When orthorhombic Sc2ZrF11 in No. 72 is calculated with HSE06 hybrid DFT, the calculated E_g^dir is 2.78 eV. When hexagonal TaWGe in No. 189 is calculated with r2SCAN meta-GGA, the bare Drude plasma energy is 2.52 eV, the smallest eigenvalue of the unscreened plasma frequency tensor is 2.02 eV, the lowest volume plasmon energy E_p is 22.05 eV, the fraction of incident sunlight absorbed by an opaque specimen is 45 %, the daylight transmittance of a 10 nm film is 13 % and the width of the hyperbolic frequency range is 0.00 eV. We ran r2SCAN meta-GGA on x-dicalcium silicate and found that its number of 3p electrons per silicon atom in filled states is 0.9, its VBM-referenced center of mass of the occupied Si 3p partial DOS is -3.33 eV, its number of 2p electrons per oxygen atom in filled states is 5.3 and its VBM-referenced center of mass of the occupied O 2p partial DOS is -1.77 eV. When tetragonal Cs2PuBr5Cl in No. 107 is calculated with r2SCAN+rVV10, the in-plane electron effective mass m*_ab is 25 m0 and the electron effective mass along the c axis is 14 m0.